Computed values

amorphous SiO2 with 4.1×10¹⁴ OH/cm², reaction O-H* + O-SiHMe2* → (O)2SiMe2* + H2 (later ligand exchange; following O-H* + SiH2Me2 → O-SiHMe2* + H2; the grafted Si is bonded to one O of the surface), 1.45 nm² supercell by ωB97M-V//r2SCAN+rVV10 with a CCSD(T) cluster correction (remark: r2SCAN+rVV10 missed its lab check on barriers; one patch of a glass that a learned potential made) -> activation energy 1.87 eV, E_a,rev (from adsorbed products) 2.56 eV
gaseous SbMe2(NHtBu)⁻, doublet, anion of: (tert-butylamido)dimethylantimony by ωB97X-D3(BJ) (remark: the ion is at best metastable) -> min. Sb-C distance (centre to ligand) 2.168 angstrom, maximum Sb–C distance (central atom to ligand) 2.283 angstrom, antimony–nitrogen distance 2.323 angstrom, angle between two Sb–C bonds 86 °, minimum C-Sb-N angle 85 °, maximum bond angle θ(C-Sb-N) 145 °
GaN (10-10) slab with every top Ga bonded to one F and every top N to one H, after 1.0 N/nm² were exchanged, each N for 3 F, reaction N(surface) + 3 HF(g) → 3 F(surface) + NH3(g), 0.99 nm² supercell by HSE06//r2SCAN+rVV10 (remark: not checked against measurements; a rebuilt layer, which a real surface needn't reach) -> mean energy of reaction for building up this coverage from zero -0.54 eV
clean wurtzite ZnO(10-10), surface Zn atom (bonded to 3 O, and to I of the adsorbate; 0.1 Å below the adsorbate-free surface's top heavy atom; one of 2 alike) beside reacted SiH2I2 (split into H2ISi (on O and Zn) and I (on Zn)), adsorbate coverage of 0.75 per nm² by r2SCAN ΔSCF on r2SCAN+rVV10 geometries (remark: its lab check passed, but had no case like this; its calibration, in a metal, may not carry over; other products may be lower) -> Zn 2p3/2 binding energy (referenced to the vacuum level of the adsorbate-free surface, calibrated to one measured line) 1026.85 eV
OH-bearing a-InGaZnO4 + 5.2 HCl(ads)/nm² in a rearranged geometry, 1.16 nm² supercell by HSE06//r2SCAN+rVV10 (remark: a rebuilt layer, which a real surface needn't reach; one patch of a glass that a learned potential made) -> vacuum level offset between the modified and unmodified surfaces (modified minus unmodified), referenced to the bulk-like region of the slab 1.18 eV
cation-codoped polar orthorhombic HfO2 containing Sr (3.12% of cation sites) and Ta (6.25% of cation sites), unstressed, one Hf29Ta2SrO64 SQS, uniform polarization inversion, SA-type oxygen displacement across the cation planes, Pbcm structure on the path by r2SCAN (remark: not checked against measurements) -> barrier height for polarization switching 170.4 meV per formula unit, reaction energy of polarization switching, E_final − E_initial, without dopant rearrangement -0.5 meV per formula unit, spontaneous polarisation along c, taken as half the switched charge 69.2 μC cm⁻²
the aqueous cleavage of the Si-N bond of Si(OH)2F-NHSiH3 (a cluster model of silicon nitride) by two HF, 3 further explicit waters, etchant at 1 mol/L, its parts already together, associative path by ωB97M-V/SMD//B3LYP-D4 (remark: this method missed its lab check) -> electronic energy of the pre-reaction complex with respect to the separated reactants -36.1 kJ/mol, electronic energy of TS1 (Si–F bond formation) relative to the isolated reactants -31.6 kJ/mol, adduct-intermediate electronic energy measured from the reactants at infinite separation -92.1 kJ/mol, electronic energy ΔE of the second TS (rupture of the Si–N bond) measured from the separated reactants -72.2 kJ/mol, electronic energy of the product complex relative to the isolated reactants -136.2 kJ/mol
cation-codoped polar orthorhombic HfO2 containing Y (6.25% of cation sites) and Nb (6.25% of cation sites), (001) epitaxial film, biaxial strain of -2%, alloy modelled by one Hf28Y2Nb2O64 SQS, spatially uniform switching where the spacer layers turn polar and the polar layers turn into spacers by r2SCAN+rVV10 (remark: not checked against measurements) -> barrier height for polarization switching 73.9 meV per formula unit, reaction energy of polarization switching, E_final − E_initial, without dopant rearrangement -1.4 meV per formula unit, spontaneous polarisation along c, taken as half the switched charge 60.2 μC cm⁻²
sinoite (disilicon dinitride oxide), Sc_{Si} defect, charge 0, spin 1/2, about C1 symmetry, nucleus: Si with 1 O at 1.62 Å and 3 N at 1.71 to 1.75 Å, 1.75 Å from the atom with the most spin by HSE06 -> net spin within the atom's Voronoi cell 0.001 electrons, integrated s spin density inside the atomic PAW sphere -0.003 electrons, p-orbital spin population in the atom's PAW sphere -0.008 electrons, d-projected spin magnetization within the atom's PAW sphere 0.005 electrons
Pb dissolved interstitially in amorphous silicon nitride SiN:H with 20% H, q = +3, midgap Fermi level, mean over the most stable site in each supercell by PBEsol on r2SCAN geometries (remark: not checked against measurements; the glass is a bond-switching model; charge or spin leaves the guest in some cells; the guest binds to a flaw of the glass in some cells) -> insertion energy relative to bulk Pb 4.52 eV, solution energy (atomic Pb reference) 1.18 eV
the first transition state in the aqueous oxidation of the Si-H bond of Si(SiH3)3-H (a cluster model of silicon) by HO2⁻, 1 further explicit water, etchant at 1 mol/L, multistep oxidation; at this point: Si-O forms by B3LYP-D4/C-PCM -> r(Si–H_leaving) 1.539 angstrom, imaginary frequency magnitude 76 cm-1, length of the forming Si–O bond 2.217 angstrom, angle between the forming bond and the leaving-group bond 176 °
amorphous In-Zn mixed oxide with a molar In-to-Zn ratio of 2:1, O atom (neighbours Zn at 1.98 Å (which has 4 O), In at 2.09 Å (4 O), In at 2.18 Å (6 O), In at 2.23 Å (6 O); 3.18 Å from the defect) at an O vacancy holding one H (charge +1; as H on metal; the missing O was bonded to 3 In and 1 Zn; nearest metals In at 2.1 Å, Zn at 2.4 Å, In at 2.6 Å, In at 2.7 Å and In at 3.0 Å) by LAK on r2SCAN geometries (remark: such values missed their lab check; a learned potential made the glass; includes a lasting rearrangement of the glass) -> NQCC C_Q for ¹⁷O -2.87 MHz, electric field gradient asymmetry parameter 0.19